Relaxed structures from a DFT study of interstitial Cl at the Frank partial of vacancy type in Si (Fd-3m)

They can include metastable forms and reference structures, such as a clean host or a free molecule. Learned potentials proposed many of the starting structures, and made any amorphous part.

The defect in the dipole's cell (ClSi616, net moment 1 μB), relaxed in r2SCAN:
617
Lattice="21.269 -20.057 -2.2998 19.0102 20.057 1.6686 0 0 15.3992" pbc="T T T"
Si 29.563 -3.294 -0.651
Si 31.864 -7.086 -0.563
Si 34.041 -6.083 -0.597
Si 34.063 -3.698 -0.632
Si 36.28 -2.792 -0.622
Si 29.714 -10.618 -0.45
Si 22.993 -13.391 -0.36
Si 23.021 -11.042 -0.366
Si 25.249 -10.183 -0.397
Si 25.277 -7.83 -0.398
Si 20.747 -7.286 -0.359
Si 27.465 -6.854 -0.441
Si 20.734 -4.982 -0.355
Si 27.478 -4.495 -0.433
Si 22.933 -4.214 -0.366
Si 18.602 -1.132 -0.369
Si 18.437 -17.275 -0.334
Si 20.71 -16.524 -0.344
Si 20.737 -14.175 -0.338
Si 16.234 -13.243 -0.298
Si 16.226 -10.896 -0.292
Si 18.504 -10.308 -0.328
Si 18.51 -7.996 -0.337
Si 14.021 -6.861 -0.292
Si 14.038 -4.53 -0.328
Si 16.346 -4.16 -0.344
Si 22.753 -1.935 -0.296
Si 11.759 -9.681 -0.191
Si 11.73 -7.299 -0.161
Si 24.859 -1.119 -0.223
Si 7.353 -6.034 -0.081
Si 24.873 1.151 -0.136
Si 7.388 -3.621 -0.041
Si 9.659 -2.875 -0.046
Si 2.817 -0.381 0.044
Si 27.158 1.352 0.031
Si 7.311 0.44 0.131
Si 9.547 -0.344 0.243
Si 30.822 -0.554 1.013
Si 33.112 -0.551 1.211
Si 30.727 -3.944 1.316
Si 32.949 -2.966 1.307
Si 13.184 -1.358 1.276
Si 39.704 -0.38 1.307
Si 37.458 0.396 1.285
Si 30.716 -6.368 1.364
Si 15.462 -1.134 1.432
Si 30.696 3.756 1.417
Si 33.021 3.819 1.374
Si 32.975 6.213 1.414
Si 26.365 -13.271 1.536
Si 26.392 -10.9 1.523
Si 28.572 -9.91 1.481
Si 28.609 -7.532 1.474
Si 24.121 -7.155 1.536
Si 24.117 -4.828 1.549
Si 26.308 -3.903 1.524
Si 15.44 1.13 1.528
Si 28.535 7.434 1.5
Si 28.511 9.804 1.525
Si 21.859 -17.289 1.579
Si 24.116 -16.494 1.57
Si 17.321 -14.109 1.62
Si 24.137 -14.134 1.562
Si 19.599 -13.417 1.593
Si 19.624 -11.078 1.593
Si 21.877 -10.319 1.565
Si 15.123 -10.056 1.645
Si 21.895 -7.987 1.563
Si 15.116 -7.718 1.63
Si 17.406 -7.224 1.593
Si 17.425 -4.929 1.582
Si 19.644 -4.217 1.575
Si 12.966 -3.643 1.596
Si 19.614 -1.913 1.566
Si 21.757 -1.145 1.628
Cl 30.233 1.648 1.597
Si 17.549 1.95 1.602
Si 26.252 4.591 1.648
Si 26.262 6.927 1.616
Si 24.078 10.989 1.618
Si 24.092 13.351 1.627
Si 12.848 -10.587 1.722
Si 26.056 -1.616 1.703
Si 21.723 1.156 1.674
Si 17.364 4.228 1.677
Si 23.952 4.192 1.66
Si 12.776 4.416 1.738
Si 19.564 5.007 1.667
Si 19.55 7.313 1.675
Si 14.992 7.8 1.712
Si 21.787 8.043 1.655
Si 15.023 10.158 1.712
Si 21.799 10.362 1.65
Si 17.249 11.04 1.685
Si 17.279 13.392 1.682
Si 19.533 14.187 1.663
Si 19.561 16.537 1.67
Si 21.833 17.293 1.662
Si 8.408 -6.967 1.831
Si 10.656 -6.349 1.791
Si 10.661 -3.934 1.838
Si 23.871 1.919 1.768
Si 12.802 6.791 1.751
Si 10.564 10.573 1.763
Si 3.974 -3.548 1.912
Si 6.243 -2.794 1.902
Si 3.991 2.798 1.945
Si 10.693 3.142 1.931
Si 6.227 3.654 1.935
Si 6.237 6.044 1.909
Si 8.417 7.04 1.875
Si 6.193 -0.384 2.031
Si 27.701 0.038 1.995
Si 3.955 0.407 1.982
Si 10.566 0.681 2.225
Si 29.651 -0.95 3.001
Si 12.609 -0.112 3.144
Si 36.283 -2.792 3.232
Si 36.329 -0.394 3.203
Si 34.098 0.411 3.165
Si 31.862 -7.082 3.293
Si 34.041 -6.087 3.268
Si 34.065 -3.7 3.252
Si 29.543 -3.334 3.276
Si 34.035 2.841 3.29
Si 36.306 3.579 3.266
Si 29.714 -10.615 3.401
Si 27.462 -6.865 3.415
Si 27.463 -4.511 3.437
Si 16.459 -1.892 3.378
Si 14.23 1.586 3.447
Si 31.88 7.094 3.371
Si 18.44 -17.275 3.516
Si 20.712 -16.524 3.507
Si 20.739 -14.174 3.513
Si 22.994 -13.392 3.491
Si 23.021 -11.043 3.486
Si 18.482 -10.333 3.523
Si 25.249 -10.186 3.455
Si 18.499 -8.015 3.515
Si 25.274 -7.835 3.455
Si 20.739 -7.295 3.493
Si 20.732 -4.988 3.496
Si 14.038 -4.529 3.523
Si 16.345 -4.16 3.506
Si 22.934 -4.215 3.486
Si 18.602 -1.131 3.481
Si 18.56 1.168 3.529
Si 29.602 4.253 3.465
Si 29.6 6.602 3.463
Si 25.173 7.787 3.548
Si 25.169 10.132 3.537
Si 27.435 10.711 3.474
Si 16.185 -13.308 3.553
Si 16.199 -10.944 3.56
Si 14.021 -6.86 3.561
Si 22.76 -1.933 3.557
Si 24.869 -1.112 3.623
Si 20.704 1.938 3.589
Si 27.333 3.694 3.56
Si 13.978 3.868 3.638
Si 20.659 4.244 3.589
Si 16.167 4.818 3.612
Si 22.875 4.966 3.584
Si 16.161 7.144 3.629
Si 22.888 7.265 3.577
Si 18.386 7.995 3.604
Si 18.402 10.327 3.605
Si 13.882 10.873 3.644
Si 20.654 11.101 3.58
Si 13.911 13.247 3.632
Si 20.68 13.439 3.583
Si 16.133 14.133 3.61
Si 22.955 14.146 3.56
Si 16.155 16.498 3.604
Si 18.412 17.3 3.598
Si 11.759 -9.68 3.667
Si 11.73 -7.298 3.693
Si 24.891 1.16 3.705
Si 11.666 7.482 3.689
Si 11.704 9.868 3.683
Si 7.352 -6.034 3.773
Si 7.388 -3.621 3.811
Si 9.659 -2.875 3.805
Si 27.183 1.375 3.842
Si 9.548 3.887 3.85
Si 9.559 6.314 3.8
Si 2.817 -0.381 3.895
Si 0.571 0.391 3.872
Si 7.365 2.873 3.863
Si 7.31 0.441 3.982
Si 9.547 -0.344 4.093
Si 30.73 0.299 4.881
Si 32.972 -0.446 5.044
Si 13.182 -1.357 5.126
Si 37.462 0.397 5.137
Si 30.731 -6.371 5.232
Si 30.744 -3.959 5.195
Si 32.911 -2.892 5.151
Si 39.706 -0.38 5.16
Si 30.618 2.927 5.199
Si 32.885 3.674 5.224
Si 28.579 -9.903 5.336
Si 28.615 -7.52 5.332
Si 15.46 -1.134 5.281
Si 32.918 6.099 5.265
Si 21.86 -17.288 5.429
Si 24.118 -16.491 5.421
Si 24.14 -14.13 5.413
Si 19.593 -13.421 5.442
Si 26.369 -13.266 5.388
Si 19.621 -11.082 5.443
Si 26.396 -10.893 5.376
Si 21.875 -10.318 5.415
Si 21.895 -7.986 5.414
Si 17.397 -7.235 5.442
Si 24.122 -7.147 5.388
Si 17.419 -4.938 5.431
Si 24.116 -4.818 5.405
Si 19.638 -4.223 5.424
Si 26.304 -3.877 5.383
Si 12.965 -3.642 5.446
Si 19.613 -1.918 5.415
Si 15.44 1.131 5.375
Si 17.549 1.95 5.448
Si 28.527 7.459 5.402
Si 28.508 9.82 5.401
Si 17.315 -14.12 5.468
Si 15.107 -10.082 5.493
Si 15.106 -7.738 5.478
Si 26.081 -1.581 5.546
Si 21.755 -1.148 5.476
Si 21.725 1.153 5.518
Si 17.364 4.228 5.526
Si 23.954 4.191 5.508
Si 26.258 4.576 5.492
Si 19.563 5.007 5.517
Si 26.26 6.917 5.468
Si 19.549 7.313 5.524
Si 21.786 8.043 5.505
Si 21.798 10.362 5.501
Si 17.249 11.04 5.535
Si 24.077 10.989 5.47
Si 17.278 13.393 5.532
Si 24.091 13.351 5.478
Si 19.532 14.187 5.513
Si 19.561 16.537 5.52
Si 21.833 17.293 5.513
Si 12.832 -10.628 5.568
Si 10.655 -6.349 5.642
Si 23.872 1.916 5.609
Si 12.776 4.416 5.588
Si 12.802 6.792 5.602
Si 14.992 7.8 5.562
Si 15.023 10.159 5.564
Si 10.565 10.577 5.615
Si 8.406 -6.963 5.688
Si 10.661 -3.934 5.689
Si 8.417 7.042 5.727
Si 3.973 -3.548 5.763
Si 6.242 -2.791 5.751
Si 27.699 0.128 5.849
Si 3.955 0.408 5.832
Si 3.992 2.799 5.795
Si 10.694 3.143 5.781
Si 6.228 3.655 5.785
Si 6.238 6.046 5.759
Si 6.192 -0.383 5.881
Si 10.567 0.682 6.075
Si 29.728 -0.689 6.783
Si 36.315 -0.395 7.045
Si 12.61 -0.11 6.993
Si 34.078 0.401 6.995
Si 34.038 -6.061 7.112
Si 34.046 -3.663 7.086
Si 29.59 -3.163 7.087
Si 36.278 -2.792 7.077
Si 34.027 2.819 7.125
Si 36.297 3.572 7.114
Si 31.87 -7.085 7.153
Si 16.456 -1.896 7.226
Si 29.62 3.986 7.182
Si 29.619 6.417 7.248
Si 31.863 7.04 7.207
Si 22.995 -13.386 7.34
Si 23.026 -11.035 7.335
Si 29.716 -10.615 7.255
Si 25.256 -10.168 7.305
Si 25.289 -7.809 7.305
Si 20.734 -7.299 7.342
Si 27.48 -6.811 7.264
Si 20.725 -4.992 7.347
Si 27.509 -4.433 7.279
Si 22.926 -4.22 7.338
Si 18.598 -1.134 7.328
Si 14.233 1.585 7.295
Si 27.432 10.716 7.336
Si 18.435 -17.276 7.364
Si 20.708 -16.523 7.356
Si 20.738 -14.173 7.362
Si 16.18 -13.316 7.401
Si 16.195 -10.953 7.408
Si 18.478 -10.338 7.372
Si 18.495 -8.019 7.364
Si 14.016 -6.87 7.408
Si 14.034 -4.537 7.371
Si 16.341 -4.164 7.354
Si 22.761 -1.939 7.402
Si 18.557 1.165 7.374
Si 20.701 1.936 7.433
Si 27.32 3.675 7.42
Si 20.659 4.242 7.437
Si 22.875 4.964 7.433
Si 22.886 7.263 7.428
Si 25.171 7.781 7.398
Si 25.168 10.127 7.387
Si 20.654 11.1 7.431
Si 20.679 13.439 7.433
Si 22.954 14.146 7.411
Si 18.412 17.299 7.449
Si 11.755 -9.698 7.509
Si 11.725 -7.311 7.54
Si 24.872 -1.121 7.468
Si 13.979 3.867 7.487
Si 16.169 4.818 7.462
Si 16.161 7.143 7.479
Si 11.666 7.481 7.54
Si 18.386 7.994 7.454
Si 11.703 9.868 7.536
Si 18.402 10.327 7.455
Si 13.883 10.87 7.498
Si 13.913 13.242 7.49
Si 16.134 14.132 7.461
Si 16.157 16.497 7.455
Si 7.348 -6.023 7.62
Si 24.849 1.147 7.564
Si 7.386 -3.614 7.66
Si 9.659 -2.873 7.654
Si 2.818 -0.38 7.747
Si 0.572 0.393 7.724
Si 27.127 1.38 7.721
Si 7.365 2.873 7.714
Si 9.548 3.887 7.7
Si 9.559 6.313 7.65
Si 7.311 0.441 7.832
Si 9.547 -0.343 7.943
Si 30.734 0.354 8.775
Si 32.967 -0.432 8.897
Si 30.735 -3.902 9.019
Si 32.911 -2.874 9.008
Si 13.183 -1.358 8.974
Si 39.699 -0.379 9.007
Si 37.451 0.396 8.983
Si 30.723 -6.337 9.068
Si 15.461 -1.134 9.13
Si 30.616 2.906 9.07
Si 32.883 3.657 9.067
Si 32.916 6.081 9.111
Si 26.369 -13.263 9.236
Si 26.397 -10.888 9.224
Si 28.578 -9.893 9.182
Si 28.616 -7.505 9.176
Si 24.124 -7.144 9.236
Si 26.313 -3.87 9.227
Si 15.443 1.13 9.224
Si 28.548 7.368 9.196
Si 28.517 9.76 9.225
Si 21.859 -17.287 9.277
Si 24.117 -16.49 9.27
Si 17.314 -14.119 9.317
Si 24.14 -14.129 9.261
Si 19.593 -13.42 9.291
Si 19.621 -11.081 9.291
Si 21.876 -10.317 9.264
Si 15.105 -10.085 9.34
Si 21.896 -7.984 9.262
Si 15.104 -7.74 9.326
Si 17.394 -7.237 9.291
Si 17.415 -4.94 9.28
Si 24.122 -4.816 9.25
Si 19.633 -4.225 9.273
Si 12.965 -3.643 9.293
Si 19.609 -1.92 9.261
Si 21.752 -1.15 9.32
Si 17.552 1.949 9.298
Si 26.255 4.571 9.347
Si 26.263 6.907 9.315
Si 24.076 10.986 9.319
Si 24.091 13.349 9.327
Si 12.831 -10.632 9.414
Si 26.071 -1.581 9.403
Si 21.703 1.15 9.37
Si 17.366 4.226 9.376
Si 23.952 4.185 9.358
Si 12.778 4.413 9.437
Si 19.566 5.005 9.368
Si 19.548 7.312 9.374
Si 14.994 7.797 9.413
Si 21.784 8.041 9.355
Si 15.026 10.155 9.416
Si 21.797 10.36 9.35
Si 17.25 11.039 9.385
Si 17.28 13.392 9.383
Si 19.533 14.187 9.363
Si 19.562 16.537 9.371
Si 21.833 17.294 9.363
Si 8.406 -6.967 9.521
Si 10.654 -6.351 9.487
Si 10.66 -3.935 9.536
Si 23.844 1.913 9.466
Si 12.804 6.787 9.45
Si 10.569 10.573 9.472
Si 3.974 -3.547 9.612
Si 6.242 -2.791 9.602
Si 3.993 2.8 9.646
Si 10.695 3.141 9.631
Si 6.229 3.656 9.636
Si 6.24 6.046 9.61
Si 8.419 7.041 9.578
Si 6.193 -0.382 9.732
Si 27.687 0.123 9.707
Si 3.956 0.409 9.682
Si 10.568 0.681 9.925
Si 29.716 -0.683 10.648
Si 12.611 -0.112 10.843
Si 34.047 -3.663 10.936
Si 29.591 -3.164 10.941
Si 36.278 -2.791 10.929
Si 36.313 -0.395 10.897
Si 34.076 0.402 10.852
Si 31.871 -7.088 10.979
Si 34.038 -6.062 10.958
Si 34.025 2.821 10.977
Si 36.295 3.572 10.965
Si 29.619 3.978 11.049
Si 29.716 -10.615 11.098
Si 27.481 -6.811 11.113
Si 27.509 -4.433 11.127
Si 16.458 -1.893 11.075
Si 14.234 1.584 11.145
Si 29.618 6.41 11.094
Si 31.862 7.035 11.05
Si 18.438 -17.273 11.213
Si 20.711 -16.521 11.205
Si 20.741 -14.171 11.209
Si 22.997 -13.385 11.189
Si 23.028 -11.034 11.183
Si 18.48 -10.335 11.22
Si 25.257 -10.167 11.153
Si 18.496 -8.017 11.212
Si 25.29 -7.809 11.152
Si 20.735 -7.298 11.19
Si 20.725 -4.992 11.193
Si 14.036 -4.531 11.22
Si 16.342 -4.161 11.204
Si 22.925 -4.221 11.182
Si 22.748 -1.941 11.25
Si 18.601 -1.133 11.178
Si 18.555 1.166 11.229
Si 25.174 7.776 11.245
Si 25.169 10.124 11.234
Si 27.433 10.711 11.151
Si 16.183 -13.309 11.25
Si 16.197 -10.946 11.257
Si 14.019 -6.863 11.255
Si 24.854 -1.121 11.318
Si 20.698 1.936 11.291
Si 27.317 3.67 11.276
Si 13.979 3.866 11.337
Si 20.661 4.242 11.289
Si 16.169 4.815 11.312
Si 22.88 4.961 11.285
Si 16.163 7.14 11.329
Si 22.887 7.261 11.275
Si 18.386 7.993 11.305
Si 18.402 10.326 11.305
Si 13.884 10.875 11.344
Si 20.654 11.1 11.28
Si 13.912 13.253 11.333
Si 20.68 13.439 11.283
Si 16.135 14.134 11.31
Si 22.955 14.147 11.259
Si 16.153 16.498 11.303
Si 18.41 17.3 11.297
Si 11.756 -9.685 11.351
Si 11.728 -7.302 11.386
Si 24.832 1.146 11.412
Si 11.671 7.474 11.389
Si 11.711 9.857 11.384
Si 7.352 -6.034 11.466
Si 7.389 -3.621 11.508
Si 9.66 -2.875 11.503
Si 9.562 6.311 11.5
Si 2.817 -0.38 11.594
Si 0.569 0.393 11.57
Si 27.108 1.375 11.57
Si 7.366 2.873 11.563
Si 9.55 3.885 11.55
Si 7.312 0.441 11.682
Si 9.548 -0.345 11.793
Si 30.724 0.328 12.647
Si 30.753 -3.962 12.846
Si 13.185 -1.358 12.825
Si 32.967 -0.444 12.752
Si 37.456 0.398 12.831
Si 30.733 -6.374 12.901
Si 32.913 -2.887 12.863
Si 39.701 -0.379 12.856
Si 30.619 2.926 12.949
Si 32.884 3.671 12.916
Si 28.577 -9.903 13.029
Si 28.616 -7.52 13.02
Si 15.463 -1.134 12.981
Si 32.917 6.095 12.96
Si 28.529 7.44 13.002
Si 21.859 -17.288 13.127
Si 24.117 -16.492 13.119
Si 24.139 -14.131 13.111
Si 19.598 -13.417 13.139
Si 26.367 -13.267 13.085
Si 19.625 -11.077 13.139
Si 26.395 -10.894 13.072
Si 21.878 -10.316 13.112
Si 21.896 -7.984 13.109
Si 17.402 -7.227 13.14
Si 24.123 -7.147 13.083
Si 17.421 -4.932 13.129
Si 24.116 -4.819 13.096
Si 19.64 -4.22 13.122
Si 26.304 -3.879 13.071
Si 12.966 -3.643 13.144
Si 19.611 -1.915 13.113
Si 15.441 1.13 13.077
Si 28.507 9.807 13.054
Si 17.32 -14.108 13.166
Si 15.117 -10.063 13.188
Si 15.111 -7.723 13.174
Si 21.754 -1.148 13.173
Si 21.711 1.153 13.226
Si 17.55 1.949 13.152
Si 17.365 4.226 13.227
Si 23.959 4.186 13.212
Si 26.266 4.565 13.209
Si 19.565 5.005 13.217
Si 26.263 6.908 13.166
Si 19.55 7.312 13.224
Si 21.787 8.042 13.204
Si 21.799 10.361 13.199
Si 17.25 11.039 13.235
Si 24.078 10.988 13.165
Si 24.091 13.35 13.175
Si 17.28 13.392 13.232
Si 19.533 14.187 13.213
Si 19.561 16.537 13.219
Si 21.833 17.294 13.212
Si 12.841 -10.598 13.26
Si 10.656 -6.35 13.337
Si 26.047 -1.592 13.25
Si 23.855 1.913 13.325
Si 12.778 4.412 13.287
Si 12.805 6.787 13.302
Si 14.994 7.797 13.261
Si 15.026 10.155 13.261
Si 10.57 10.572 13.308
Si 8.408 -6.968 13.375
Si 10.661 -3.935 13.386
Si 8.418 7.042 13.424
Si 3.974 -3.548 13.461
Si 6.243 -2.795 13.45
Si 27.669 0.101 13.541
Si 3.955 0.408 13.531
Si 3.992 2.799 13.494
Si 10.695 3.14 13.481
Si 6.228 3.655 13.484
Si 6.239 6.046 13.458
Si 6.193 -0.385 13.58
Si 10.568 0.679 13.775
Si 29.665 -0.899 14.38
Si 36.321 -0.392 14.745
Si 12.61 -0.113 14.693
Si 34.083 0.405 14.693
Si 34.031 2.838 14.82
Si 36.304 3.578 14.816
Si 29.587 4.194 14.812
Si 16.459 -1.892 14.927
Si 29.594 6.561 14.904
Si 31.871 7.079 14.891
Si 14.232 1.584 14.997
Si 27.435 10.709 15.01
Si 18.557 1.167 15.081
Si 20.7 1.938 15.143
Si 27.334 3.669 15.149
Si 20.66 4.243 15.138
Si 22.877 4.965 15.133
Si 22.889 7.264 15.126
Si 25.175 7.786 15.092
Si 25.169 10.131 15.083
Si 20.655 11.1 15.129
Si 20.68 13.439 15.132
Si 22.956 14.146 15.109
Si 18.411 17.299 15.146
Si 13.979 3.866 15.188
Si 16.168 4.817 15.162
Si 16.162 7.143 15.179
Si 11.667 7.48 15.237
Si 18.387 7.994 15.154
Si 11.704 9.866 15.231
Si 18.403 10.327 15.155
Si 13.883 10.87 15.189
Si 13.913 13.243 15.175
Si 16.134 14.132 15.159
Si 16.155 16.498 15.152
Si 9.559 6.312 15.348
Si 0.57 0.393 15.42
Si 7.365 2.872 15.413
Si 9.548 3.886 15.399
